formula; symmetry; system; theory; remark; result; measured
InSc2N3; Immm; -; DFT (PBEsol); -; calculated smallest direct gap 1.588 eV; -
TiW; Pm-3m; -1.2% uniaxial deformation along [111]; RPBE; -; atomic volume 16.3 Å³ per atom; -
rhombohedral LaNiO3; -; -; DFT (PBEsol); -; density of electronic states g(E) within roughly 0.2 eV on either side of the Fermi level 0.389 states/eV per atom; -
Pb2HfZrO6; Pmm2; -; SevenNet-0 (machine-learned potential); -; lowest q = 0 optical phonon frequency ν_opt (minus sign if imaginary) -51.71 cm-1; -
Fe2Pt3PdNi2; Pmm2; -2.4% uniaxial strain along [001]; DFT (PBEsol); -; atomic volume 13.0 Å³ per atom; -
WMoS4; Pm; +0.75% biaxial strain parallel to (001); r2SCAN meta-GGA; doubtful; effective mass of electrons 0.68 m_e; -
Cd2PI; -; sheet, on the lattice of Cd2AsI; PBE+D3(BJ); -; electron affinity 3.94 eV; -
Mg2ZnO3; P-6m2; +0.5% biaxial strain in the (0001) plane; DFT-LDA; -; hole conductivity effective mass (directional harmonic mean) 1.642 m_e; -
Na2LiS3; Amm2; +2% biaxial strain parallel to (001); SevenNet-l3i5 (machine-learned potential); -; "strain energy 2.504 meV atom⁻¹; mean in-plane stress (negative in compression) 0.921 GPa"; -
ZrHf2SiO8; Imm2; -; DFT (PBEsol); -; "calculated density 7.424 g/cm³; mean nearest-neighbour (NN) spacing 1.911 Å; cell parameter a 6.580 Å; unit-cell parameter b 6.638 Å; unit-cell parameter c 6.189 Å; average distance from the Zr site to its 6 nearest neighbors 2.082 Å"; -
Ti2MoW3Al10; P4mm; -; PET-MAD-S 1.6 (machine-learned potential); without LO-TO splitting; top zone-centre optical mode 384 cm-1; -
GdN; Fm-3m; (110) plane strained biaxially by +1%, remaining dimensions unchanged; DFT (PBE); without LO-TO splitting; top zone-centre optical mode 119 cm-1; -
GeBiGa3Te7; P3m1; +0.75% biaxial strain parallel to (0001); r²SCAN+rVV10; -; ε_zz (z normal to the (0001) plane) -0.714 %; -
Ni4SiGe3; Cm; -2.4% uniaxial deformation along [100]; DFT (PBEsol); -; "density of electronic states g(E) within roughly 0.2 eV on either side of the Fermi level 0.381 states/eV per atom; strain energy 4.007 meV atom⁻¹; uniaxial stress σ (positive in tension) -4.150 GPa"; -
Ti3MoAl8; Imm2; -2% uniaxial deformation along [100]; EAM (force field); -; atomic volume 17.0 Å³ per atom; -
TaNbN2; P-3m1; -2.4% biaxial strain in the (0001) plane; DFT (PBE); -; atomic volume 10.4 Å³ per atom; -
SrTiO3; P63/mmc; -; DFT (PBE); -; formation energy per atom -3.12 eV/atom; SrTiO3 (cubic, Pm-3m): formation enthalpy -1684 kJ/mol
FePS3; C2/m; +1.2% biaxial strain parallel to (001); optB88-vdW; not the ground state; calculated smallest direct gap 0.249 eV; -
In6WO12; R-3; (0001) plane strained biaxially by +4.5%, remaining dimensions unchanged; DFT-LDA; -; hole conductivity effective mass (directional harmonic mean) 3.685 m_e; -
Ta2NbC3; Pmc21; -; DFT (PBE); -; atomic volume 12.1 Å³ per atom; -
Hf2ZrTiO8; P-4m2; -; GW (G0W0 from PBE); -; calculated band-gap energy 4.04 eV; -
LiAgTaNbO6; R3; in the NaLiTaNbO6 lattice; DFT (PBE); -; calculated band-gap energy 2.23 eV; -
YIn2AlO6; R3; uniaxially strained by +1.6% along [0001], zero transverse strain; AM05; -; "hole conductivity effective mass (directional harmonic mean) 2.248 m_e; strain energy 1.982 meV atom⁻¹; uniaxial stress σ (positive in tension) 3.727 GPa"; -
Sn3S5Se; P3m1; -1.5% biaxial strain parallel to (0001); PET-OMat-S+D3(BJ) (machine-learned potential); -; atomic volume 22.9 Å³ per atom; -